Simulation summary

PBEsol+DMFT at 600 K, paramagnetic gives double perovskite Sr2CrRuO6 (Fm-3m, No. 225) (double counting: following, kelvin: 600) a gap in the paramagnetic DMFT spectral function of 1.3 eV, a largest screened local moment along one axis from paramagnetic DMFT of 2.8 μ_B and a maximum root-mean-square z component of the instantaneous local moment in DMFT of 3.00 μ_B.

PBEsol+DMFT at 600 K, paramagnetic gives monoclinic Sr4Fe2O7 (C2/m, No. 12) (double counting: following, kelvin: 600) a gap in the paramagnetic DMFT spectral function of 2.6 eV, a largest screened local moment along one axis from paramagnetic DMFT of 4.6 μ_B and a maximum root-mean-square z component of the instantaneous local moment in DMFT of 4.67 μ_B.

PBEsol+DMFT at 600 K with J = 1.1 eV and a fixed double counting, paramagnetic gives hexagonal YCo3Ni2 (P6/mmm, No. 191) (j: 1.1, double counting: fixed, kelvin: 600) a gap in the paramagnetic DMFT spectral function of 0.0 eV, a m*/m_band (DMFT) of 2.4, a DMFT electronic specific heat coefficient per formula unit of 98.0 mJ/(mol K²), a largest screened local moment along one axis from paramagnetic DMFT of 0.9 μ_B and a maximum root-mean-square z component of the instantaneous local moment in DMFT of 1.68 μ_B.

PBEsol+DMFT at 600 K, paramagnetic gives tetragonal Li2Mg2Mn3As4 (I-42m, No. 121) (double counting: following, kelvin: 600) a gap in the paramagnetic DMFT spectral function of 1.5 eV, a largest screened local moment along one axis from paramagnetic DMFT of 4.7 μ_B and a maximum root-mean-square z component of the instantaneous local moment in DMFT of 4.74 μ_B.

PBEsol+DMFT at 600 K with J = 0.78 eV and a fixed double counting, paramagnetic gives tetragonal Co2Ni3Be (P4/mmm, No. 123) (j: 0.78, double counting: fixed, kelvin: 600) a gap in the paramagnetic DMFT spectral function of 0.0 eV, a m*/m_band (DMFT) of 2.2, a DMFT electronic specific heat coefficient per formula unit of 84.8 mJ/(mol K²), a largest screened local moment along one axis from paramagnetic DMFT of 1.0 μ_B and a maximum root-mean-square z component of the instantaneous local moment in DMFT of 1.65 μ_B.

PBEsol+DMFT at 600 K, paramagnetic predicts that cubic perovskite BaRuO3 (Pm-3m, No. 221) (double counting: following, kelvin: 600) has a gap in the paramagnetic DMFT spectral function of 0.0 eV, a m*/m_band (DMFT) of 2.3, a DMFT electronic specific heat coefficient per formula unit of 37.0 mJ/(mol K²), a largest screened local moment along one axis from paramagnetic DMFT of 1.1 μ_B and a maximum root-mean-square z component of the instantaneous local moment in DMFT of 1.79 μ_B.

PBEsol+DMFT at 600 K with a fixed double counting, paramagnetic gives C14 Laves phase TiFe2 (P63/mmc, No. 194) (double counting: fixed, kelvin: 600) a gap in the paramagnetic DMFT spectral function of 0.0 eV, a m*/m_band (DMFT) of 1.9, a DMFT electronic specific heat coefficient per formula unit of 27.6 mJ/(mol K²), a largest screened local moment along one axis from paramagnetic DMFT of 0.8 μ_B and a maximum root-mean-square z component of the instantaneous local moment in DMFT of 1.98 μ_B.

PBEsol+DMFT at 600 K with a fixed double counting, paramagnetic gives cubic HfTiFe4 (F-43m, No. 216) (double counting: fixed, kelvin: 600) a gap in the paramagnetic DMFT spectral function of 0.0 eV, a m*/m_band (DMFT) of 2.0, a DMFT electronic specific heat coefficient per formula unit of 63.4 mJ/(mol K²), a largest screened local moment along one axis from paramagnetic DMFT of 0.9 μ_B and a maximum root-mean-square z component of the instantaneous local moment in DMFT of 2.00 μ_B.